[LAK + Boltzmann transport with a constant mean free path] La2Ni3 in Cmce, r2SCAN structure, axes a < c < b (remark: not checked against measurements): transverse orbital magnetoresistance Δρ/ρ (averaged over three axes, with field times mean free path at 100 T nm) = 2.0 %, transverse orbital magnetoresistance Δρ/ρ (averaged over three axes, with field times mean free path at 1000 T nm) = 55 %, longitudinal orbital magnetoresistance Δρ/ρ (averaged over three axes, with field times mean free path at 100 T nm) = 0.84 %, longitudinal orbital magnetoresistance Δρ/ρ (averaged over three axes, with field times mean free path at 1000 T nm) = 16 %
[LAK + Boltzmann transport with a constant mean free path] Au2TiAl in Fm-3m, r2SCAN structure (remark: not checked against measurements; the lattice has imaginary phonons at 295 K in one or more functionals): transverse orbital magnetoresistance Δρ/ρ (averaged over three axes, with field times mean free path at 100 T nm) = 0.45 %, transverse orbital magnetoresistance Δρ/ρ (averaged over three axes, with field times mean free path at 1000 T nm) = 7.1 %, longitudinal orbital magnetoresistance Δρ/ρ (averaged over three axes, with field times mean free path at 100 T nm) = 0.36 %, longitudinal orbital magnetoresistance Δρ/ρ (averaged over three axes, with field times mean free path at 1000 T nm) = 6.1 %